Computed values

Within ωB97M-V without VV10//ωB97X-D3(BJ), gaseous ZrF(OH)2 (name: fluorodihydroxozirconium) is found to have an electric dipole moment of 2.76 D. the cadmium–barium neutral-atom pair in isolation (lowest electronic state found, positive if the Ba end is positive) was studied in scalar-relativistic r2SCAN, where its electric dipole moment at an internuclear distance of 0.35 Å equals 5.70 D, its electric dipole moment at an internuclear distance of 0.4 Å equals 5.09 D, its electric dipole moment at an internuclear distance of 0.45 Å equals 1.86 D, its electric dipole moment at an internuclear distance of 0.5 Å equals 1.30 D, its electric dipole moment at an internuclear distance of 0.6 Å equals -1.10 D and its electric dipole moment at an internuclear distance of 0.7 Å equals 2.63 D. gaseous tBuCOOH (name: pivalic acid) was studied in ωB97M-V without VV10//ωB97X-D3(BJ), where its electric dipole moment equals 1.74 D and its electronic contribution to the mean static polarizability equals 10.4 Å3. gaseous P(SiH3)Cl2 was studied in PBE0-D3(BJ), where its molecular dipole moment equals 1.54 D, its energy of the highest occupied molecular orbital equals -7.30 eV, its calculated H-L gap equals 5.77 eV, its E_ZPE equals 75.4 kJ/mol, its standard molar entropy at 298 K equals 346 J/(mol K) and its harmonic ν̃ of the most intense IR band equals 866 cm⁻¹. Within ωB97M-V without VV10//ωB97X-D3(BJ), gaseous GaH2(OMe) (name: dihydrido(methoxo)gallium) is found to have an electric dipole moment of 1.17 D. Within ωB97M-V without VV10//ωB97X-D3(BJ), gaseous GaF3(CO) (name: carbonyltrifluorogallium) is found to have an electric dipole moment of 3.28 D. gaseous GeMe3(OMe) (name: methoxytrimethylgermane) was studied in ωB97M-V without VV10//ωB97X-D3(BJ), where its electric dipole moment equals 1.57 D. Within ωB97M-V without VV10//ωB97X-D3(BJ), gaseous ReO2(OMe) (name: methoxodioxorhenium) is found to have an electric dipole moment of 4.97 D. gaseous [Cd(OtBu)2]2 was studied in PBE0-D3(BJ), where its molecular dipole moment equals 0.13 D, its energy of the highest occupied molecular orbital equals -6.81 eV, its calculated H-L gap equals 5.61 eV, its E_ZPE equals 1314.4 kJ/mol, its standard molar entropy at 298 K equals 830 J/(mol K) and its harmonic ν̃ of the most intense IR band equals 1226 cm⁻¹. the iron–copper neutral-atom pair in isolation (lowest electronic state found, positive if the Cu end is positive) was studied in scalar-relativistic r2SCAN, where its electric dipole moment at an internuclear distance of 0.6 Å equals -0.37 D, its electric dipole moment at an internuclear distance of 0.7 Å equals -0.53 D, its electric dipole moment at an internuclear distance of 0.8 Å equals -0.85 D, its electric dipole moment at an internuclear distance of 0.9 Å equals -1.13 D, its electric dipole moment at an internuclear distance of 1 Å equals -0.60 D and its electric dipole moment at an internuclear distance of 1.1 Å equals -0.14 D. Within scalar-relativistic r2SCAN, the aluminum–calcium neutral-atom pair in isolation (lowest electronic state found, positive if the Ca end is positive) is found to have an electric dipole moment at an internuclear distance of 0.45 Å of 1.84 D, an electric dipole moment at an internuclear distance of 0.5 Å of 2.04 D, an electric dipole moment at an internuclear distance of 0.6 Å of 2.67 D, an electric dipole moment at an internuclear distance of 0.7 Å of 3.06 D, an electric dipole moment at an internuclear distance of 0.8 Å of 2.94 D and an electric dipole moment at an internuclear distance of 0.9 Å of 4.36 D. an isolated pair of neutral Cu and Ir atoms (lowest electronic state found, positive if the Ir end is positive) was studied in scalar-relativistic r2SCAN, where its electric dipole moment at an internuclear distance of 0.8 Å equals 3.17 D, its electric dipole moment at an internuclear distance of 0.9 Å equals 3.00 D, its electric dipole moment at an internuclear distance of 1 Å equals 2.64 D, its electric dipole moment at an internuclear distance of 1.1 Å equals 2.16 D, its electric dipole moment at an internuclear distance of 1.2 Å equals 1.66 D and its electric dipole moment at an internuclear distance of 1.3 Å equals 1.18 D. Within PBE0-D3(BJ), gaseous GaH2Cl is found to have a molecular dipole moment of 2.05 D, an energy of the highest occupied molecular orbital of -8.45 eV, a calculated H-L gap of 6.61 eV, an E_ZPE of 38.0 kJ/mol, a standard molar entropy at 298 K of 264 J/(mol K) and a harmonic ν̃ of the most intense IR band of 2045 cm⁻¹. Within scalar-relativistic r2SCAN, the tungsten–lead neutral-atom pair in isolation (lowest electronic state found, positive if the Pb end is positive) is found to have an electric dipole moment at an internuclear distance of 0.45 Å of 0.50 D, an electric dipole moment at an internuclear distance of 0.5 Å of -2.61 D, an electric dipole moment at an internuclear distance of 0.6 Å of -5.80 D, an electric dipole moment at an internuclear distance of 0.7 Å of -5.63 D, an electric dipole moment at an internuclear distance of 0.8 Å of -4.96 D and an electric dipole moment at an internuclear distance of 0.9 Å of -4.96 D. Within scalar-relativistic r2SCAN, the lanthanum–osmium neutral-atom pair in isolation (lowest electronic state found, positive if the Os end is positive) is found to have an electric dipole moment at an internuclear distance of 1.5 Å of -5.40 D, an electric dipole moment at an internuclear distance of 1.6 Å of -5.57 D, an electric dipole moment at an internuclear distance of 1.8 Å of -5.78 D and an electric dipole moment at an internuclear distance of 2 Å of -6.09 D. Within ωB97M-V without VV10//ωB97X-D3(BJ), gaseous Ge(vinyl) (name: vinylgermanium) is found to have an electric dipole moment of 0.84 D.